## H solutes at the symmetric Σ3 (111)[1-10] tilt boundary in bcc Mo, interstitial impurity, 5.82 impurity atoms per nm²
PBEsol + Landauer transport results
remark: the same calculation in r2SCAN missed its lab check on pure metals' clean boundaries
excess specific resistance relative to the clean boundary: 0.126 fΩ m²
specific resistance (resistance × area): 0.895 fΩ m²
mean electron reflection probability: 52.8 %
conductance per area from the Landauer formula: 0.5897 ×10¹⁵ S/m²

## polar orthorhombic (space group No. 29) HfO2 co-substituted with Gd (6.25% of cation sites) and Si (3.12% of cation sites) plus compensating O-site vacancies (1.56% of O sites), σ = 0, single SQS configuration, Hf29Gd2SiO63
HSE06 results
remark: not checked against measurements
bulk modulus (Voigt–Reuss–Hill average): 198 GPa
Hill-averaged shear modulus: 98 GPa

## reaction Al(MeCp)I* → AlI* + (MeCp)* on Al/Sc-terminated Al3Sc(111)
RPBE//rev-vdW-DF2 results
remark: this method puts whole depositions too far uphill; an adsorbate has partly split
reaction energy E_rxn, non-interacting separate adsorbates: -0.43 eV

## amorphous InGaZnO4 of low density (5.53 g/cm³), In atom (bonded to 6 O; 3.49 Å from the defect) at interstitial H (charge -1; as H on metal; nearest metals Zn at 1.6 Å, Ga at 2.0 Å, Zn at 3.0 Å, Zn at 3.1 Å and In at 3.2 Å)
HSE06 on r2SCAN geometries results
remark: such values missed their lab check, which had only other elements; a learned potential made the glass; usually not the lowest form at this charge
C_Q(¹¹⁵In): 236 MHz

## TiSi in Pnma, No. 62, interstitial fluorine atom (F_i), ground-state configuration, F adjacent to 4 Ti and 4 Si
r2SCAN results
closest F-Ti contact: 2.10 angstrom
closest F-Si contact: 2.51 angstrom
separation of the fluorine atom from the closest ideal F-neighboring titanium lattice site: 2.03 angstrom

## bare Ru(0001), reaction RuCp2 → C10H9Ru* + H* (by C-H scission; RuCp2 = bis(cyclopentadienyl)ruthenium) at a full inhibitor layer of trimethoxy(propyl)silane (bound by Si(nPr)(OMe)3 → SiC6H15O3* + ½ H2; 1.9 per nm²), less one molecule per cell,, 1.57 nm² cell
r2SCAN+rVV10 results
remark: not checked against measurements
reaction energy from the separated reactants to the adsorbed products: -2.06 eV

## gaseous SiFClI, name: chlorofluoroiodosilyl radical
ωB97X-D3(BJ) results
Hirshfeld spin population ρ_spin(Cl): 0.11
Hirshfeld spin population ρ_spin(I): 0.19

## gaseous NBr3, name: nitrogen tribromide
ωB97M-V//ωB97X-D3(BJ) results
positive-ion energy change on relaxing from the neutral's geometry: -0.71 eV
energy change of the anion on relaxation from the neutral geometry: -0.84 eV

## Zr vacancy on the Si-terminated (010) surface of CrB-type ZrSi, bulk-truncated surface, most stable termination
PBEsol + transition-state theory with r2SCAN vibrations results
remark: the same calculation in r2SCAN missed its lab check on pure metals' adatoms
log10 of the surface-defect hopping diffusivity in cm²/s at 300 °C, transverse to [001]: -26.6
decimal logarithm of the thickness-weighted surface mass diffusivity δD in cm³/s at 100 °C, across [001], in the stoichiometric crystal: -73.5
decimal logarithm of the thickness-weighted surface mass diffusivity δD in cm³/s at 300 °C, across [001], in the stoichiometric crystal: -50.5
decimal logarithm of the thickness-weighted surface mass diffusivity δD in cm³/s at 400 °C, across [001], in the stoichiometric crystal: -44.1

## a 5-atom Ag cluster on a free monolayer of MoS2, with one top S in 16 missing, lowest form found, unreacted with the surface
r2SCAN+rVV10 results
remark: this method missed its lab check
formation energy per atom relative to the bulk metal: 1.05 eV
mean adsorption energy per atom relative to free atoms (positive = exothermic): 2.12 eV

## WSi2 in I4/mmm, No. 139, C11b-type structure, tensile axis [100], uniaxial stress state
r2SCAN results
true stress σ at a tensile strain of 1%: 4.09 GPa
true stress σ at a tensile strain of 2.5%: 9.79 GPa
true stress σ at a tensile strain of 5%: 18.2 GPa
true stress σ at a tensile strain of 7.5%: 25.5 GPa
true stress σ at a tensile strain of 10%: 31.8 GPa
true stress σ at a tensile strain of 12.5%: 37.0 GPa

## pair of neutral Ar and Bi atoms in vacuum, lowest-lying electronic state obtained
scalar-relativistic r2SCAN results
energy of the highest occupied orbital at an internuclear distance of 0.7 Å: -3.60 eV
energy of the highest occupied orbital at an internuclear distance of 0.8 Å: -2.84 eV
energy of the highest occupied orbital at an internuclear distance of 0.9 Å: -3.28 eV
energy of the highest occupied orbital at an internuclear distance of 1 Å: -3.36 eV
energy of the highest occupied orbital at an internuclear distance of 1.1 Å: -3.40 eV
energy of the highest occupied orbital at an internuclear distance of 1.2 Å: -3.40 eV

## Mn on the Al site at the Σ3 (112)[1-10] symmetric tilt grain boundary of CsCl-type RuAl, solute coverage 4.59 atoms/nm²
PBEsol results
magnetic moment of the Mn impurity: 2.28 μ_B

## reaction in water of the HF2⁻ anion with the silicon nitride model compound SiF3-NHSi(OH)3 to break the Si–N bond, extra explicit waters: 3, etchant: 1 M, mechanism: associative
r2SCAN-D4/SMD//B3LYP-D4 results
remark: this method missed its lab check; the change with temperature is unreliable; ωB97M-V's Si-N barriers are far below those from measured etch rates
log10 of the Eyring rate constant per bond (s⁻¹) at 80 °C and 1 M etchant: 9.3

## bare W(110) versus amorphous Si3N4 with 4.3 NH2 and 4.3 NH per nm², initial uptake of bis(cyclopentadienyl)dimethylhafnium after the inhibitor acetylacetone (enol) (100 Pa; a full layer wherever it stays), precursor at 10 Pa
transition-state theory on rev-vdW-DF2//r2SCAN+rVV10 (no better than guessing on published processes) results
remark: this method missed its lab check on sticking probabilities; first steps on ideal surfaces, not a film's selectivity; one patch of a glass that a learned potential made; the slab has a lower form; this approach missed its lab check on selectivity; uptake on W(110) is rough
log10 of the ratio of the uptake rate on W(110) to that on Si3N4 at 150 °C: -18.4
log10 of the ratio of the uptake rate on W(110) to that on Si3N4 at 250 °C: -15.0
log10 of the ratio of the uptake rate on W(110) to that on Si3N4 at 350 °C: -12.9

## gaseous thiophene
r2SCAN-D4//ωB97X-D3(BJ) results
remark: this method's mean absolute error is over its lab check's limit
ionisation energy (vertical): 8.87 eV